TASK run on In5BAs6 (space group Pm) finished: median of the energy distribution of optical transitions = 4.175 eV
r²SCAN run on monoclinic MgZnGeO4 (space group Cm, #8), cell parameters taken from MgZnHfO4 (remark: doubtful: a control may not isolate what it is meant to, or may not be quite as described) finished: median of the energy distribution of optical transitions = 8.669 eV
r²SCAN+D3(BJ) run on trigonal MgSc2SnO6 (space group P-3m1, #164) finished: median of the energy distribution of optical transitions = 8.451 eV
TPSS run on Mg2PbO4 (space group C2/m) finished: median of the energy distribution of optical transitions = 6.188 eV
r²SCAN run on tetragonal CdSnMg2Te4 (space group I-4, #82) finished: median of the energy distribution of optical transitions = 4.321 eV
rVV10 run on C4Te6 (space group P21/c) finished: median of the energy distribution of optical transitions = 2.127 eV
GGA-PBEsol run on delafossite silver aluminum oxide (space group R-3m, #166), -0.75% axial strain in the [11-20] direction finished: median of the energy distribution of optical transitions = 4.838 eV, energy relative to the unstrained structure = 0.596 meV per atom, uniaxial normal stress (compression negative) = -2.098 GPa
GGA-PBEsol run on orthorhombic BaInCuS3 (space group Cmcm, #63) finished: median of the energy distribution of optical transitions = 4.552 eV
GGA-PBEsol run on orthorhombic SrPbGeSe4 (space group Ama2, #40), +2.4% shear, axes [100] and [010] finished: median of the energy distribution of optical transitions = 3.777 eV, energy relative to the unstrained structure = 0.558 meV per atom, τ_shear = 0.291 GPa
MGGAC run on orthorhombic K2TlPO4 (space group Imm2, #44) finished: median of the energy distribution of optical transitions = 9.861 eV
Hartree-Fock run on orthorhombic Cu2HgGeS4 (space group Pmn21, #31), at 12 GPa finished: median of the energy distribution of optical transitions = 13.86 eV
r²SCAN run on tetragonal K3Cd2F7 (space group I4/mmm, #139), cell parameters taken from K3Zn2F7 finished: median of the energy distribution of optical transitions = 16.00 eV
GGA-PBEsol run on cation-ordered rock-salt trilithium niobate finished: median of the energy distribution of optical transitions = 8.155 eV
mBJ run on SrPbMgH6 (space group P3m1) finished: median of the energy distribution of optical transitions = 5.483 eV
r²SCAN run on Y2ZnSnO6 (space group C2/m) finished: median of the energy distribution of optical transitions = 8.955 eV
r²SCAN+D3(BJ) run on AuS2Cl (space group C2221) finished: median of the energy distribution of optical transitions = 2.474 eV
r²SCAN run on cubic GeZrO3 (space group Pm-3m, #221) finished: median of the energy distribution of optical transitions = 4.754 eV
LDA run on cinnabar-type HgSe (space group P3221) finished: median of the energy distribution of optical transitions = 3.160 eV
GGA-PBEsol run on pyrite-type GeN2, -3% axial strain in the [111] direction finished: median of the energy distribution of optical transitions = 8.035 eV, energy relative to the unstrained structure = 14.54 meV per atom, uniaxial normal stress (compression negative) = -17.90 GPa
GW (G₀W₀@r²SCAN) run on rhombohedral trimanganese tellurate (Mn3TeO6) (space group R-3, #148) finished: median of the energy distribution of optical transitions = 10.40 eV
HSE06+BSE run on zinc-blende ZnO, +2.25% shear, axes [110] and [001] finished: median of the energy distribution of optical transitions = 7.817 eV
DD-RSH-CAM run on 2H-tungsten telluride (space group P63/mmc, #194), at 2 GPa finished: median of the energy distribution of optical transitions = 3.959 eV
GGA-PBEsol run on Bi2InO4F (space group C2/m) finished: median of the energy distribution of optical transitions = 6.042 eV
GGA-PBEsol run on rhombohedral SnZn6S7 (space group R3m, #160) finished: median of the energy distribution of optical transitions = 5.306 eV
mBJ run on 2H-YCuO2, -1.5% equibiaxial strain in (0001) finished: median of the energy distribution of optical transitions = 7.189 eV
r²SCAN+D3(BJ) run on AuCl3 (space group P21/c), +2.25% biaxial strain in the (001) plane finished: median of the energy distribution of optical transitions = 4.619 eV
r²SCAN+D3(BJ) run on tetragonal selenium(IV) oxide (SeO2) (space group P42/mbc, #135) finished: median of the energy distribution of optical transitions = 7.226 eV
LDA run on NiAs-type BaO (space group P63/mmc), -2.4% biaxial strain in the (11-20) plane, other dimensions held finished: median of the energy distribution of optical transitions = 7.375 eV, energy relative to the unstrained structure = 14.65 meV per atom, mean in-plane stress (negative in compression) = -5.250 GPa
GGA-PBEsol run on monoclinic Si3GeC6 (space group Cm, #8), +2.4% strain along the [100] axis, no transverse cell relaxation finished: median of the energy distribution of optical transitions = 6.579 eV, energy relative to the unstrained structure = 9.564 meV per atom, uniaxial normal stress (compression negative) = 12.78 GPa
GGA-PBEsol run on Hf2ZrPbO8 (space group P-42m) finished: median of the energy distribution of optical transitions = 7.538 eV, direction-averaged hole mass mh (harmonic mean) = 1.735 m_0
HSE06+BSE run on orthorhombic Pb2Cd2S3Se (space group Pmm2, #25) finished: median of the energy distribution of optical transitions = 4.278 eV
G0W0+BSE run on 4H-zinc(II) sulfide (space group P63mc, #186), -0.5% equibiaxial strain in (11-20) finished: median of the energy distribution of optical transitions = 6.224 eV